Relaxed structures from a DFT study of these cases:
- SiH3Cl adsorbed on amorphous HfO2 with 6.7 OH per nm²
- the reaction SiH3Cl → SiH3* + Cl* on amorphous HfO2 with 6.7 OH per nm²
- the reaction O-H* + SiH3Cl → O-SiH3* + HCl on amorphous HfO2 with 6.7 OH per nm²

They can include metastable forms and reference structures, such as a clean host or a free molecule. Learned potentials proposed many of the starting structures, and made any amorphous part.

A slab (H16Hf28O63Si), relaxed in r2SCAN+rVV10 with the first 49 atoms held:
108
Lattice="11.0452 0 0 -0.3012 10.8186 0 0 0 30" pbc="T T F"
H 3.936 6.808 6
O 4.146 7.474 6.655
H 0.503 1.544 7.021
H 2.618 3.776 7.006
O 1.034 0.885 7.479
O 1.971 3.436 7.627
H 6.892 8.544 7.691
O 1.544 9.102 7.87
O 9.528 8.735 8.066
Hf 3.057 7.979 8.209
H 4.377 10.627 8.22
O 2.018 6.307 8.3
O 4.565 9.685 8.312
O 6.901 8.256 8.61
Hf -0.088 9.996 8.558
O 10.165 4.413 8.75
Hf 2.333 1.742 8.914
O 4.261 1.958 8.916
Hf 1.026 4.792 8.981
H 6.879 6.044 8.958
O 9.872 0.572 9.287
O 6.962 5.309 9.578
O 7.57 2.533 9.751
Hf 8.725 8.243 9.782
O 1.72 0.124 9.932
Hf 5.617 9.168 10.042
O 1.548 3.061 10.13
Hf 8.717 4.309 10.109
O 3.958 7.954 10.117
Hf 5.618 2.347 10.356
O 9.403 6.454 10.39
O 10.53 9.066 10.431
O 5.564 0.263 10.567
Hf 8.797 1.012 10.78
O 7.66 9.826 10.836
O 0.983 5.385 10.872
O 5.046 4.194 10.951
O 6.887 7.56 10.973
O 9.74 2.813 11.216
Hf 6.206 5.764 11.69
O 1.466 8.172 11.661
Hf 0.732 10.249 11.7
Hf -0.152 6.857 11.828
Hf 0.517 3.438 11.92
O 7.726 4.499 11.956
O 4.279 2.08 12.061
O 6.846 1.814 12.203
Hf 3.387 7.977 12.179
O 5.192 9.052 12.168
O 9.955 0.163 12.263
O 0.979 1.477 12.338
O 4.173 6.112 12.329
O 2.796 10.176 12.548
Hf 5.154 0.3 12.636
O 10.297 5.037 12.594
Hf 7.385 8.698 12.743
Hf 4.027 4.005 12.767
O 9.408 8.09 12.789
O 2.09 3.869 13.161
O 6.736 6.885 13.467
O 6.69 10.459 13.487
Hf 7.477 3.124 13.614
O 5.77 4.245 13.619
O 0.451 9.902 13.728
O 0.392 6.868 13.916
Hf 10.788 1.062 13.99
O -0.072 3.153 14.229
O 3.02 8.106 14.239
O 8.86 1.726 14.262
O 4.428 0.152 14.53
Hf 10.224 5.15 14.58
O 8.278 4.7 14.803
Hf 10.159 8.594 14.751
O 7.945 8.763 14.829
Hf 2.249 10.083 14.76
H 5.793 4.877 14.937
O 3.207 5.189 15.018
Hf 7.914 0.127 15.14
O 1.572 1.222 15.07
O 6.562 1.861 15.092
Hf 1.861 3.323 15.163
O 3.898 2.853 15.315
Hf 7.421 6.697 15.372
Hf 1.932 6.798 15.369
O 9.631 10.518 15.392
O 9.459 6.837 15.616
O 0.748 5.048 15.817
O 5.877 5.32 15.858
O 0.996 8.613 15.859
Hf 4.934 1.315 16.096
O 3.116 10.67 16.708
O 6.247 10.691 16.704
Hf 4.187 4.649 16.802
O 6.636 7.684 16.934
H 6.163 9.759 16.989
O 2.973 6.453 17.161
O 2.345 3.588 17.251
H 6.072 7.185 17.537
H 2.519 10.72 17.46
O 5.049 2.79 17.605
H 1.671 4.161 17.635
H 3.123 6.92 17.984
H 5.553 2.859 18.423
O 4.93 5.418 18.534
H 7.062 6 19.829
H 6.269 3.738 19.941
Si 5.829 5.171 19.851
H 5.074 5.465 21.096

A slab (ClH17Hf28O63Si), relaxed in r2SCAN+rVV10 with the first 49 atoms held:
110
Lattice="11.0452 0 0 -0.3012 10.8186 0 0 0 30" pbc="T T F"
H 3.936 6.808 6
O 4.146 7.474 6.655
H 0.503 1.544 7.021
H 2.618 3.776 7.006
O 1.034 0.885 7.479
O 1.971 3.436 7.627
H 6.892 8.544 7.691
O 1.544 9.102 7.87
O 9.528 8.735 8.066
Hf 3.057 7.979 8.209
H 4.377 10.627 8.22
O 2.018 6.307 8.3
O 4.565 9.685 8.312
O 6.901 8.256 8.61
Hf -0.088 9.996 8.558
O 10.165 4.413 8.75
Hf 2.333 1.742 8.914
O 4.261 1.958 8.916
Hf 1.026 4.792 8.981
H 6.879 6.044 8.958
O 9.872 0.572 9.287
O 6.962 5.309 9.578
O 7.57 2.533 9.751
Hf 8.725 8.243 9.782
O 1.72 0.124 9.932
Hf 5.617 9.168 10.042
O 1.548 3.061 10.13
Hf 8.717 4.309 10.109
O 3.958 7.954 10.117
Hf 5.618 2.347 10.356
O 9.403 6.454 10.39
O 10.53 9.066 10.431
O 5.564 0.263 10.567
Hf 8.797 1.012 10.78
O 7.66 9.826 10.836
O 0.983 5.385 10.872
O 5.046 4.194 10.951
O 6.887 7.56 10.973
O 9.74 2.813 11.216
Hf 6.206 5.764 11.69
O 1.466 8.172 11.661
Hf 0.732 10.249 11.7
Hf -0.152 6.857 11.828
Hf 0.517 3.438 11.92
O 7.726 4.499 11.956
O 4.279 2.08 12.061
O 6.846 1.814 12.203
Hf 3.387 7.977 12.179
O 5.192 9.052 12.168
O 9.975 0.157 12.233
O 0.984 1.48 12.344
O 4.167 6.113 12.324
O 2.781 10.153 12.547
O 10.297 5.039 12.594
Hf 5.225 0.312 12.655
Hf 4.018 3.994 12.759
O 9.403 8.091 12.827
Hf 7.372 8.714 12.786
O 2.078 3.87 13.171
O 6.754 6.879 13.464
Hf 7.474 3.117 13.605
O 5.77 4.285 13.591
O 6.695 10.447 13.593
O 0.44 9.886 13.724
O 0.422 6.845 13.912
Hf 10.755 1.05 13.967
O 8.833 1.711 14.2
O 10.952 3.145 14.213
O 3.031 8.113 14.262
O 4.349 0.228 14.48
Hf 10.256 5.128 14.579
Hf 2.235 10.089 14.722
O 8.289 4.719 14.783
H 5.77 4.978 14.79
Hf 10.153 8.587 14.765
O 7.918 8.692 14.929
O 6.478 1.882 15.008
O 3.217 5.231 14.966
O 1.536 1.224 15.072
Hf 1.826 3.284 15.146
O 3.878 2.905 15.235
Hf 7.941 0.216 15.316
O 9.627 10.495 15.331
Hf 7.506 6.638 15.355
Hf 1.918 6.815 15.37
O 9.527 6.802 15.635
O 5.848 5.415 15.745
O 0.78 5.021 15.823
O 0.988 8.597 15.869
Hf 4.899 1.334 16.058
H 5.565 9.655 16.546
O 5.956 10.535 16.543
Hf 4.198 4.647 16.628
O 3.074 10.684 16.678
O 2.439 3.545 17.229
O 3.05 6.411 17.161
O 7.035 7.193 17.301
Cl 8.409 1.637 17.395
H 2.453 10.728 17.411
O 5.23 2.91 17.493
H 8.717 9.126 17.638
H 6.186 2.902 17.675
H 1.759 4.047 17.692
H 5.985 6.243 17.993
H 3.157 6.887 17.987
O 5.293 5.597 18.378
Si 7.841 8.163 18.355
H 5.778 4.971 18.925
H 6.862 8.911 19.183
H 8.686 7.332 19.254

A slab (H16Hf28O63Si), relaxed in r2SCAN+rVV10 with the first 49 atoms held:
108
Lattice="11.0452 0 0 -0.3012 10.8186 0 0 0 30" pbc="T T F"
H 3.936 6.808 6
O 4.147 7.473 6.655
H 0.503 1.544 7.021
H 2.618 3.776 7.005
O 1.034 0.885 7.479
O 1.971 3.436 7.627
H 6.892 8.544 7.691
O 1.544 9.102 7.87
O 9.528 8.735 8.066
Hf 3.057 7.979 8.209
H 4.377 10.627 8.22
O 2.018 6.307 8.3
O 4.565 9.685 8.312
O 6.901 8.257 8.61
Hf -0.088 9.996 8.559
O 10.165 4.413 8.75
Hf 2.333 1.742 8.914
O 4.261 1.958 8.916
Hf 1.026 4.792 8.981
H 6.879 6.044 8.958
O 9.872 0.572 9.287
O 6.962 5.309 9.578
O 7.571 2.533 9.751
Hf 8.725 8.243 9.782
O 1.72 0.124 9.932
Hf 5.617 9.168 10.042
O 1.548 3.061 10.13
Hf 8.717 4.309 10.109
O 3.958 7.954 10.117
Hf 5.618 2.347 10.356
O 9.403 6.454 10.389
O 10.53 9.066 10.431
O 5.564 0.263 10.567
Hf 8.797 1.012 10.78
O 7.66 9.826 10.836
O 0.983 5.385 10.872
O 5.046 4.194 10.951
O 6.887 7.56 10.973
O 9.74 2.813 11.216
Hf 6.206 5.764 11.69
O 1.466 8.172 11.661
Hf 0.733 10.249 11.7
Hf -0.152 6.857 11.828
Hf 0.517 3.438 11.92
O 7.726 4.499 11.956
O 4.279 2.079 12.061
O 6.846 1.814 12.203
Hf 3.387 7.977 12.179
O 5.192 9.052 12.168
O 9.957 0.163 12.263
O 0.98 1.477 12.338
O 4.174 6.112 12.329
O 2.796 10.176 12.549
Hf 5.155 0.301 12.635
O 10.297 5.037 12.595
Hf 7.386 8.698 12.742
Hf 4.028 4.005 12.768
O 9.408 8.09 12.789
O 2.091 3.87 13.161
O 6.736 6.885 13.467
O 6.692 10.459 13.486
Hf 7.478 3.125 13.613
O 5.771 4.245 13.619
O 0.452 9.902 13.728
O 0.392 6.868 13.917
Hf 10.79 1.062 13.99
O -0.07 3.153 14.228
O 3.021 8.106 14.24
O 8.861 1.726 14.261
O 4.43 0.152 14.529
Hf 10.224 5.151 14.58
O 8.279 4.7 14.802
Hf 10.16 8.593 14.751
O 7.946 8.763 14.829
Hf 2.25 10.083 14.759
H 5.795 4.878 14.939
O 3.207 5.189 15.019
Hf 7.915 0.128 15.139
O 1.573 1.222 15.069
O 6.563 1.861 15.091
Hf 1.862 3.323 15.162
O 3.899 2.852 15.313
Hf 7.421 6.699 15.371
Hf 1.933 6.798 15.37
O 9.631 10.518 15.391
O 9.459 6.837 15.617
O 0.749 5.048 15.817
O 5.878 5.321 15.86
O 0.997 8.612 15.859
Hf 4.936 1.314 16.095
O 3.117 10.67 16.707
O 6.247 10.689 16.702
Hf 4.188 4.648 16.802
O 6.628 7.691 16.927
H 6.162 9.756 16.983
O 2.346 3.587 17.25
O 2.974 6.453 17.161
H 6.063 7.191 17.529
H 2.52 10.722 17.459
O 5.051 2.79 17.603
H 1.672 4.158 17.636
H 3.122 6.918 17.986
H 5.554 2.86 18.422
O 4.926 5.416 18.536
Si 5.851 5.186 19.839
H 7.086 6.01 19.776
H 6.288 3.753 19.941
H 5.127 5.503 21.097

A slab (H16Hf28O63Si), relaxed in r2SCAN+rVV10 with the first 49 atoms held:
108
Lattice="11.0452 0 0 -0.3012 10.8186 0 0 0 30" pbc="T T F"
H 3.936 6.808 6
O 4.146 7.474 6.655
H 0.503 1.544 7.021
H 2.618 3.776 7.005
O 1.034 0.885 7.479
O 1.971 3.436 7.627
H 6.892 8.544 7.691
O 1.544 9.102 7.87
O 9.528 8.735 8.066
Hf 3.057 7.979 8.209
H 4.377 10.627 8.22
O 2.018 6.307 8.3
O 4.565 9.685 8.312
O 6.901 8.256 8.61
Hf -0.088 9.996 8.558
O 10.165 4.413 8.75
Hf 2.333 1.742 8.914
O 4.261 1.958 8.916
Hf 1.026 4.792 8.981
H 6.879 6.044 8.958
O 9.872 0.572 9.287
O 6.962 5.309 9.578
O 7.57 2.533 9.751
Hf 8.725 8.243 9.782
O 1.72 0.124 9.932
Hf 5.617 9.168 10.042
O 1.548 3.061 10.13
Hf 8.717 4.309 10.109
O 3.958 7.954 10.117
Hf 5.618 2.347 10.356
O 9.403 6.454 10.39
O 10.53 9.066 10.431
O 5.564 0.263 10.567
Hf 8.797 1.012 10.78
O 7.66 9.826 10.836
O 0.983 5.385 10.872
O 5.046 4.194 10.951
O 6.887 7.56 10.973
O 9.74 2.813 11.216
Hf 6.206 5.764 11.69
O 1.466 8.172 11.661
Hf 0.732 10.249 11.7
Hf -0.152 6.857 11.828
Hf 0.517 3.438 11.92
O 7.726 4.499 11.956
O 4.279 2.08 12.061
O 6.846 1.814 12.203
Hf 3.387 7.977 12.179
O 5.192 9.052 12.168
O 9.955 0.163 12.263
O 0.979 1.477 12.338
O 4.174 6.112 12.33
O 2.796 10.176 12.548
Hf 5.154 0.3 12.636
O 10.297 5.037 12.594
Hf 7.385 8.698 12.743
Hf 4.027 4.005 12.767
O 9.408 8.09 12.789
O 2.09 3.869 13.161
O 6.735 6.885 13.467
O 6.69 10.459 13.487
Hf 7.477 3.124 13.614
O 5.77 4.245 13.619
O 0.451 9.902 13.728
O 0.392 6.868 13.916
Hf 10.788 1.062 13.99
O -0.072 3.153 14.228
O 3.02 8.106 14.239
O 8.86 1.726 14.262
O 4.428 0.152 14.53
Hf 10.224 5.15 14.58
O 8.278 4.7 14.803
Hf 10.159 8.594 14.752
O 7.945 8.763 14.829
Hf 2.249 10.083 14.76
H 5.793 4.877 14.937
O 3.206 5.189 15.019
Hf 7.914 0.127 15.14
O 1.572 1.222 15.07
O 6.561 1.861 15.092
Hf 1.861 3.323 15.163
O 3.898 2.852 15.315
Hf 7.421 6.696 15.372
Hf 1.932 6.798 15.369
O 9.631 10.518 15.392
O 9.459 6.837 15.616
O 0.748 5.048 15.817
O 5.877 5.32 15.858
O 0.996 8.613 15.859
Hf 4.934 1.315 16.096
O 3.116 10.67 16.708
O 6.247 10.691 16.704
Hf 4.187 4.649 16.802
O 6.636 7.684 16.934
H 6.162 9.759 16.989
O 2.974 6.453 17.16
O 2.345 3.588 17.25
H 6.073 7.184 17.538
H 2.518 10.721 17.459
O 5.049 2.79 17.604
H 1.671 4.16 17.635
H 3.123 6.921 17.984
H 5.552 2.858 18.423
O 4.929 5.417 18.534
H 7.056 5.998 19.838
H 6.262 3.737 19.946
Si 5.823 5.17 19.854
H 5.064 5.463 21.097

A slab (ClH17Hf28O63Si), relaxed in r2SCAN+rVV10 with the first 49 atoms held:
110
Lattice="11.0452 0 0 -0.3012 10.8186 0 0 0 30" pbc="T T F"
H 3.936 6.808 6
O 4.146 7.474 6.655
H 0.503 1.544 7.021
H 2.618 3.776 7.006
O 1.034 0.885 7.479
O 1.971 3.436 7.627
H 6.892 8.544 7.691
O 1.544 9.102 7.87
O 9.528 8.735 8.066
Hf 3.057 7.979 8.209
H 4.377 10.627 8.22
O 2.018 6.307 8.3
O 4.565 9.685 8.312
O 6.901 8.256 8.61
Hf -0.088 9.996 8.558
O 10.165 4.413 8.75
Hf 2.333 1.742 8.914
O 4.261 1.958 8.916
Hf 1.026 4.792 8.981
H 6.879 6.044 8.958
O 9.872 0.572 9.287
O 6.962 5.309 9.578
O 7.57 2.533 9.751
Hf 8.725 8.243 9.782
O 1.72 0.124 9.932
Hf 5.617 9.168 10.042
O 1.548 3.061 10.13
Hf 8.717 4.309 10.109
O 3.958 7.954 10.117
Hf 5.618 2.347 10.356
O 9.403 6.454 10.39
O 10.53 9.066 10.431
O 5.564 0.263 10.567
Hf 8.797 1.012 10.78
O 7.66 9.826 10.836
O 0.983 5.385 10.872
O 5.046 4.194 10.951
O 6.887 7.56 10.973
O 9.74 2.813 11.216
Hf 6.206 5.764 11.69
O 1.466 8.172 11.661
Hf 0.732 10.249 11.7
Hf -0.152 6.857 11.828
Hf 0.517 3.438 11.92
O 7.726 4.499 11.956
O 4.279 2.08 12.061
O 6.846 1.814 12.203
Hf 3.387 7.977 12.179
O 5.192 9.052 12.168
O 9.972 0.157 12.248
O 0.987 1.48 12.339
O 4.173 6.113 12.328
O 2.798 10.172 12.55
Hf 5.163 0.302 12.636
O 10.299 5.037 12.597
Hf 4.024 4.005 12.763
O 9.404 8.089 12.789
Hf 7.38 8.704 12.751
O 2.088 3.868 13.165
O 6.734 6.888 13.47
O 6.686 10.459 13.511
Hf 7.481 3.125 13.611
O 5.768 4.239 13.609
O 0.453 9.9 13.726
O 0.389 6.871 13.92
Hf 10.791 1.064 13.979
O 8.857 1.71 14.21
O -0.074 3.152 14.233
O 3.016 8.108 14.244
O 4.415 0.179 14.521
Hf 10.224 5.147 14.583
Hf 10.158 8.583 14.743
O 8.28 4.694 14.805
O 7.951 8.766 14.841
Hf 2.249 10.086 14.752
H 5.795 4.865 14.925
O 3.2 5.195 15.018
O 1.567 1.223 15.075
O 6.572 1.87 15.108
Hf 7.923 0.148 15.165
Hf 1.861 3.326 15.168
O 3.898 2.857 15.326
Hf 7.417 6.694 15.377
Hf 1.93 6.8 15.379
O 9.646 10.515 15.388
O 9.458 6.833 15.623
O 0.746 5.05 15.822
O 5.879 5.308 15.843
O 0.986 8.617 15.867
Hf 4.935 1.315 16.094
O 6.195 10.645 16.674
O 3.119 10.662 16.704
Hf 4.189 4.662 16.803
O 6.624 7.652 16.948
H 6.097 9.705 16.924
O 2.961 6.453 17.171
O 2.343 3.589 17.257
Cl 9.042 1.81 17.523
H 6.035 7.144 17.526
H 2.528 10.698 17.461
H 0.539 0.376 17.574
O 5.057 2.797 17.618
H 1.675 4.172 17.636
H 3.181 6.914 17.984
H 9.285 9.817 18.065
Si 10.277 0.288 18.25
H 5.547 2.817 18.441
O 4.917 5.532 18.485
H 5.661 5.204 18.993
H 10.418 0.583 19.694

A slab (ClH17Hf28O63Si), relaxed in r2SCAN+rVV10 with the first 49 atoms held:
110
Lattice="11.0452 0 0 -0.3012 10.8186 0 0 0 30" pbc="T T F"
H 3.936 6.808 6
O 4.146 7.474 6.655
H 0.503 1.544 7.021
H 2.618 3.776 7.006
O 1.034 0.885 7.479
O 1.971 3.436 7.627
H 6.892 8.544 7.691
O 1.544 9.102 7.87
O 9.528 8.735 8.066
Hf 3.057 7.979 8.209
H 4.377 10.627 8.22
O 2.018 6.307 8.3
O 4.565 9.685 8.312
O 6.901 8.256 8.61
Hf -0.088 9.996 8.558
O 10.165 4.413 8.75
Hf 2.333 1.742 8.914
O 4.261 1.958 8.916
Hf 1.026 4.792 8.981
H 6.879 6.044 8.958
O 9.872 0.572 9.287
O 6.962 5.309 9.578
O 7.57 2.533 9.751
Hf 8.725 8.243 9.782
O 1.72 0.124 9.932
Hf 5.617 9.168 10.042
O 1.548 3.061 10.13
Hf 8.717 4.309 10.109
O 3.958 7.954 10.117
Hf 5.618 2.347 10.356
O 9.403 6.454 10.39
O 10.53 9.066 10.431
O 5.564 0.263 10.567
Hf 8.797 1.012 10.78
O 7.66 9.826 10.836
O 0.983 5.385 10.872
O 5.046 4.194 10.951
O 6.887 7.56 10.973
O 9.74 2.813 11.216
Hf 6.206 5.764 11.69
O 1.466 8.172 11.661
Hf 0.732 10.249 11.7
Hf -0.152 6.857 11.828
Hf 0.517 3.438 11.92
O 7.726 4.499 11.956
O 4.279 2.08 12.061
O 6.846 1.814 12.203
Hf 3.387 7.977 12.179
O 5.192 9.052 12.168
O 9.967 0.184 12.261
O 1.002 1.497 12.362
O 4.176 6.14 12.357
O 10.284 5.047 12.606
O 2.784 10.19 12.574
Hf 5.146 0.309 12.652
Hf 4.034 3.944 12.799
O 9.409 8.111 12.819
Hf 7.381 8.699 12.75
O 2.057 4.098 13.156
O 6.784 6.88 13.444
O 6.699 10.467 13.494
Hf 7.429 3.167 13.595
O 5.786 4.374 13.608
O 0.437 9.911 13.736
O 0.413 6.855 13.929
Hf 10.756 1.066 13.997
O -0.05 3.151 14.194
O 8.828 1.773 14.312
O 3.006 8.096 14.254
O 4.46 0.1 14.562
O 3.83 2.751 14.587
Hf 10.279 5.145 14.595
O 8.296 4.735 14.839
Hf 10.15 8.622 14.762
Hf 2.253 10.097 14.763
O 7.883 8.728 14.894
O 6.466 1.929 14.996
H 5.573 5.192 15.014
O 1.526 1.21 15.086
Hf 1.899 3.315 15.071
Hf 7.821 0.206 15.161
O 3.236 5.165 15.344
Hf 7.504 6.654 15.33
Hf 1.929 6.825 15.397
O 9.554 10.527 15.379
O 9.529 6.843 15.625
O 0.799 4.984 15.843
O 5.755 5.65 15.888
O 0.977 8.626 15.871
Hf 4.709 1.588 15.956
O 6.422 0.164 16.731
O 3.082 10.807 16.704
O 2.984 2.981 16.931
H 6.371 3.412 17.078
Hf 4.159 4.962 17.116
O 5.432 3.233 17.193
O 3.001 6.813 17.21
H 5.876 10.169 17.184
O 7.17 7.275 17.308
H 2.716 0.14 17.38
H 2.61 2.892 17.82
H 7.88 7.629 17.847
H 6.286 6.622 17.961
H 2.837 7.288 18.027
O 5.479 6.027 18.478
Cl 3.006 4.562 19.332
Si 5.455 6.337 20.112
H 6.659 7.189 20.332
H 4.263 7.124 20.5
H 5.587 5.112 20.922
